Computed values

Task: estimate the r2SCAN result for an In atom (bonded to 6 O; 3.66 Å from the defect) at an O vacancy holding one H (charge +1; as H on metal; the missing O was bonded to 1 In, 2 Ga and 1 Zn; nearest metals Ga at 1.8 Å, Zn at 2.1 Å, In at 2.3 Å, Ga at 2.3 Å and Ga at 3.4 Å) in amorphous InGaZnO4 (remark: such values missed their lab check, which had only other elements; a learned potential made the glass).
Answer: ¹¹⁵In NQCC (C_Q) 204 MHz and EFG asymmetry parameter η 0.39